The (101) surface of Sc5Ir4In (space group P4/mmm) (9.2 Å film) was studied in vdW-DF3-opt1, where its surface energy equals 2.2 J/m².

Within r2SCAN, tetragonal Ni4Pt4Cu (space group #139) is found to have a density of 15.19 g/cm³, a mean distance to the nearest neighbour of 2.573 Å, a lattice constant a of 7.973 Å, a lattice constant c of 3.710 Å, a mean distance from Ni to its 12 nearest neighbours of 2.626 Å and a mean distance from Pt to its 12 nearest neighbours of 2.660 Å.

A neutral He interstitial (He_i) in tetragonal YRhAl5 (space group #123) (periodic cell with 56 atoms) was studied in PBEsol (remark: doubtful), where its density of states within about 0.4 eV of the Fermi level equals 0.248 states/eV per atom.

Within LDA, a (100)-oriented surface of monoclinic Co2Cu5 (space group #12) (4.1 Å thick layer) is found to have a net moment of 0.5 μB per atom.

A (100)-oriented surface of tetragonal BaZn2AlGe (space group #107) (11.1 Å thick layer) was studied in PBEsol, where its work function equals 3.4 eV.

Within mBEEF, a neutral As-on-Ga antisite (site 1 of 6) in InGa6P2As5 (space group Cm) (28-atom cell, from the pure elements) (remark: doubtful: it includes the strain energy of another functional's geometry) is found to have a defect formation energy of 2.4 eV.

tetragonal Rh3Cu (space group #139) was studied in BEEF-vdW, where its density of states within about 0.4 eV of the Fermi level equals 1.226 states/eV per atom.

A substitutional Ge impurity at the C site (GeC) in cubic Mn3SnC (space group #221) (sublattice concentration 1/8) was studied in PBEsol, where its density of states within about 0.4 eV of the Fermi level equals 0.865 states/eV per atom, its spin polarisation near the Fermi level equals -23.20 % and its largest spin moment on one atom equals 1.198 μB.

rhombohedral Pd2Se3 (space group #167) was studied in HSE12s, where its density of states within about 0.4 eV of the Fermi level equals 0.396 states/eV per atom.

orthorhombic ordered Sr1.5Ca1.5V2O7 (space group #65) was studied in r2SCAN, where its density of states within about 0.4 eV of the Fermi level equals 0.305 states/eV per atom.

Within Stillinger-Weber (force field), monoclinic ordered Hg0.6Zn0.4Te (space group #5) is found to have a shear modulus (Hill average) of 16.40 GPa, a Young's modulus (Hill average) of 44.00 GPa, a Poisson's ratio (Hill average) of 0.342, a longitudinal speed of sound in a polycrystal of 3.069 km/s, a transverse speed of sound in a polycrystal of 1.506 km/s and an elastic Debye temperature of 159.5 K.

The (110) surface of SrCaAuAg (space group F-43m) (5.2 Å film) was studied in MACE-MPA-0 (machine-learned potential), where its surface energy equals 0.4 J/m².

cubic HfAu2Zn (space group #225) was studied in r²SCAN+SOC, where its volume equals 17 Å³ per atom.

Within HSE06, Zn5In2Te4Se4 (space group C2) is found to have an energy of mixing from Zn5In2Se8 and Zn5In2Te8 in the I-4m2 structure of 17.90 meV/atom.

A (11-20)-oriented surface of rhombohedral RuNi2Cu2 (space group #166) (6.4 Å thick layer) was studied in HSE06, where its net moment equals 0.6 μB per atom.

Within r2SCAN, NiGaO3 (space group R-3) is found to have an energy of formation of -1.5 eV per atom.

A (110)-oriented surface of tetragonal HfZr2Ag (space group #123) (4.4 Å thick layer) was studied in HSE12s, where its work function equals 3.9 eV.

Within optB88-vdW, a substitutional Se impurity at the O site (SeO) (next to 2 Ir) in pyrochlore Y2Ir2O7 (sublattice concentration 1/28) (remark: doubtful: it includes the strain energy of another functional's geometry) is found to have a substitution energy of 5.1 eV.

monoclinic HfMo2O8 (space group #12) was studied in r²SCAN+D3(BJ), where its volume equals 14 Å³ per atom.

The (100) surface of HfRuPtSi2 (space group I-4m2) (3.9 Å film) was studied in HSE06 (remark: doubtful: it includes the strain energy of another functional's geometry), where its surface energy equals 2.0 J/m².

In the lab, Fe2O3 (α, R-3c) shows an electron affinity of 4.5 eV. Within HSEsol, the (11-20) surface of alpha-Fe2O3 (space group R-3c) (4.7 Å film) is found to have an electron affinity of 5.5 eV.

Within rVV10, a two-dimensional structure of monoclinic Zr2WTiTe8 (space group #12) (1-layer slab) is found to have a cleavage energy of 0.5 J/m².

Pb4STe2Se (space group I4/mmm) was studied in HSE06, where its volume equals 31 Å³ per atom.

Within BEEF-vdW, the (100) surface of La3Cu (space group Pnma) (10.5 Å film) is found to have a density of states within about 0.2 eV of the Fermi level of 1.482 states/eV per atom.

Within SCAN, monoclinic ordered Sn0.5GeSi1.5C (space group #6) is found to have a calculated band gap of 0.0 eV.

Mn substituting for Ta (14-fold site) in Ta3W2Mo4 (space group P-3m1) (1 in 12) was studied in GAM, where its density of states within about 0.4 eV of the Fermi level equals 0.484 states/eV per atom.

Within HSE06, a (10-11)-oriented surface of trigonal EuCd2Sb2 (space group #164) (10.7 Å thick layer) is found to have an ionization potential of 4.0 eV.

Within r2SCAN, a substitutional Ni impurity at the Al site (NiAl) (5-fold site) in monoclinic La2Ag2Al3 (space group #12) (sublattice concentration 1/12) is found to have a substitution energy of 0.5 eV.

Within WC, C substituting for O (site 3 of 4) in CaAl2O4 (space group P21/m) (12.5% C) is found to have a net spin moment of the cell of 2 μB and a largest spin moment on one atom of 0.911 μB.

Experiment gives MgTe (phase not stated) a formation enthalpy of -50 kcal/mol (298 K). Within LDA, orthorhombic MgTe (space group #59) (remark: doubtful: it includes the strain energy of another functional's geometry) is found to have an energy of formation of -0.8 eV per atom.

A (100)-oriented surface of tetragonal PbTe3 (space group #129) (13.4 Å thick layer) was studied in PBEsol, where its density of states within about 0.2 eV of the Fermi level equals 0.203 states/eV per atom.

A (100) film of CdCoOS (about 11 Å thick (on the ordered crystal's own axes), with Ca for the outermost Cd) was studied in BEEF-vdW (remark: doubtful: the cells may differ in a second way, such as a distortion that only some of them made, so their differences needn't come from the stated change), where its work function equals 4.6 eV.